DFT results

HSE06 hybrid DFT run on Ba5Bi2O2 (space group P4/mmm) finished: calculated minimum direct energy gap = 0.772 eV
r²SCAN-L run on LiZrCoSi (space group F-43m), fixed LiZrIrSi cell finished: calculated minimum direct energy gap = 1.581 eV
HSE06+D3 run on C7H5Bi (space group Pc) finished: calculated minimum direct energy gap = 2.092 eV, GH = 4.55 GPa, Young's modulus (Voigt–Reuss–Hill average) = 11.94 GPa, Poisson's ratio from the Hill-averaged bulk and shear moduli = 0.312
HSE06 hybrid DFT run on ordered Cs0.5Rb0.5IO3 (space group Pm), fixed CsKI2O6 cell finished: calculated minimum direct energy gap = 4.196 eV, median of the optical transition energies = 10.33 eV
r²SCAN0 run on CI3F (space group Pnma), under 3 GPa pressure finished: calculated minimum direct energy gap = 3.528 eV
HSE12s run on NaAgGa2Te4 (space group I-42m) finished: calculated minimum direct energy gap = 0.922 eV
RS-DDH run on HfPoSe4 (space group P2/m) finished: calculated minimum direct energy gap = 1.614 eV
B3PW91 run on Sc2MoO6 (space group I-42m) finished: calculated minimum direct energy gap = 5.071 eV
GW (G0W0 from r²SCAN) run on graţianite (MnBi2S4), AFM stacking of FM (001) layers finished: calculated minimum direct energy gap = 1.721 eV
HSE12s run on Rb2Te5 (space group C2/m) finished: calculated minimum direct energy gap = 1.299 eV
GW (G0W0 from HSE06) run on Cs2KYBr6 (space group Fm-3m), +1.2% biaxial strain in the (001) plane finished: calculated minimum direct energy gap = 6.927 eV
DFT-LDA run on TiHf2S6 (space group P-31m) finished: calculated minimum direct energy gap = 0.954 eV